[r2SCAN] a-Ge0.48S0.36Si0.16 (remark: a learned potential made the glass): zero-frequency dielectric constant = 15.7
[r2SCAN] a-In0.53Zn0.37Ge0.1O1.36 (remark: a learned potential made the glass): zero-frequency dielectric constant = 14.0
[r2SCAN] a-Zn0.29Sn0.28Zr0.22Al0.21O1.6 (remark: a learned potential made the glass): zero-frequency dielectric constant = 14.3
[r2SCAN] amorphous Si81B19 oxynitride with 68% N (remark: a learned potential made the glass): zero-frequency dielectric constant = 6.87
[r2SCAN] amorphous La55Zr45 oxide (remark: a learned potential made the glass): zero-frequency dielectric constant = 25.7
[r2SCAN] a-ZrTiOx (Zr:Ti = 89:11) (remark: a learned potential made the glass): zero-frequency dielectric constant = 25.5
[r2SCAN] a-Si0.58Ca0.16Ti0.15B0.11O1.78 (remark: a learned potential made the glass): zero-frequency dielectric constant = 6.50
[r2SCAN] a-Hf0.69Si0.23Al0.08O1.96 (remark: a learned potential made the glass): zero-frequency dielectric constant = 13.5